Computed values

* SnB2TiO6 [No. 148], Zr substituting for Ti (Zr_Ti), 1 out of 4: r2SCAN (remark: doubtful: the cell isn't fully relaxed) substitution energy -1.28 eV
* CaRuIrSi2 [No. 119], neutral Ca monovacancy (V_Ca), 25-atom supercell, referenced to the pure elements: HSE06 (remark: doubtful: it includes the strain energy of another functional's geometry) formation energy 3.80 eV
* MgLaZnIn [No. 216]: MACE-MPA-0 (machine-learned potential) volume 24.4 Å³ per atom
* (10-10) CoSn surface [No. 194], slab thickness = 13.3 Å: PBEsol work function 4.33 eV
* In5P2As3 [C2]: PET-MAD-S 1.6 (machine-learned potential) shear modulus (Hill average) 26.30 GPa, Young's modulus (Hill average) 68.72 GPa, Poisson's ratio (Hill average) 0.307, Vickers hardness (empirical estimate) 3.971 GPa, longitudinal speed of sound in a polycrystal 4.243 km/s, transverse speed of sound in a polycrystal 2.241 km/s
* (110) Ca2YAg surface [No. 99], slab thickness = 10.3 Å: HSE06 calculated band gap 0.00 eV
* SnCdS2 [P-3m1]: PBEsol volume 22.2 Å³ per atom
* (11-20) TiTaW surface [No. 156], slab thickness = 9.0 Å: HSE12s calculated band gap 0.00 eV
* BaLa3 [No. 123]: HSE06 density of states within about 0.2 eV of the Fermi level 1.331 states/eV per atom, mean Fermi velocity 3.285 10⁵ m/s
* Mn2Fe5Al [I4/mmm], (100) surface, 9.7 Å film: HISS net magnetic moment 2.67 μB per atom
* PdCuBr6 [No. 12], atomically thin sheet, N = 2 layers: PBEsol+DMFT calculated band gap 0.00 eV
* Ti2MnFePt2Al2 [No. 115], Ru substituting for Fe (Ru_Fe), 1 out of 4: PBEsol+DMFT largest lasting moment of a d shell in the paramagnet 1.397 μB, largest instantaneous moment of a d shell 1.985 μB
* SrBiSe2F [No. 129], atomically thin sheet, N = 2 layers: HISS calculated smallest direct gap 0.908 eV, hole mass (harmonic mean over directions) 0.088 m_e
* ordered ZrSe0.5Te1.5 [No. 164]: rVV10 (remark: without LO-TO splitting) highest zone-center phonon frequency 219 cm⁻¹
* Ta2NbMoS8 [No. 25], Br substituting for S (Br_S) (next to 2 Mo and 1 Ta), 1 out of 16: r2SCAN+D3(BJ) substitution energy -0.10 eV
* A15 Nb3Al [No. 223]: r2SCAN density of states within about 0.4 eV of the Fermi level 1.207 states/eV per atom
* Y3Al4Ge2 [No. 157], neutral Al on the Ge site (Al_Ge), supercell of 27 atoms: HISS (remark: doubtful: the average over energy may be far from the value at the Fermi level itself, and can even change the other way) density of states within about 0.4 eV of the Fermi level 0.322 states/eV per atom
* Ti2Pd2Sn [No. 166]: MACE-MPA-0 (machine-learned potential) formation energy -0.53 eV per atom
* In2S2Te [I41md], As substituting for S, 1 in 12: DSH (remark: doubtful) net spin moment of the cell 0.500 μB, largest spin moment on one atom 0.180 μB
* ordered Cd0.75Zn0.25Te [No. 26]: bond-order (force field) shear modulus (Hill average) 18.53 GPa, Young's modulus (Hill average) 48.33 GPa, Poisson's ratio (Hill average) 0.304, longitudinal speed of sound in a polycrystal 3.347 km/s, transverse speed of sound in a polycrystal 1.776 km/s, elastic Debye temperature 185.6 K
* Sc2Pd2Ge [C2/c]: HSE06 calculated band gap 0.00 eV
* BaPt2Zn2 [I4/mmm]: PBEsol bulk modulus 94 GPa
* ordered Zn0.5Hg0.5As2 [No. 22]: WC density of states within about 0.4 eV of the Fermi level 0.137 states/eV per atom
* (110) TaPtZn2 surface [No. 99], slab thickness = 4.0 Å: vdW-DF3-opt1 (remark: doubtful) density of states within about 0.2 eV of the Fermi level 0.720 states/eV per atom